Simulation summary

When a (110) film of AgCuAl2 (about 8 Å thick, with Pd for the outermost Ag) is calculated with LDA, the mean distance to the nearest neighbour is 2.518 Å, the height between the outermost atoms is 6.196 Å and the distance from a replaced site to the nearest atom of the rest of the film is 2.485 Å. We ran PBE on a (11-20)-oriented ordered Ga0.8Al0.2Sb surface (No. 160) (6.6 Å slab) and found that its mean distance to the nearest neighbour is 2.688 Å, its distance between the film's outermost nuclei is 4.930 Å and its shortest distance between two atoms is 2.674 Å. We ran PBE on the (100) surface of GaSb (I-4m2) (8.3 Å film) and found that its mean distance to the nearest neighbour is 2.844 Å, its distance between the film's outermost nuclei is 5.821 Å and its shortest distance between two atoms is 2.802 Å. When a (100)-oriented film of ordered MoSi0.5Ge0.5 (ca. 10 Å thick, outermost molybdenum exchanged for niobium) is calculated with PBE, the mean distance to the nearest neighbour is 2.533 Å, the height between the outermost atoms is 8.535 Å and the distance from a replaced site to the nearest atom of the rest of the film is 2.583 Å.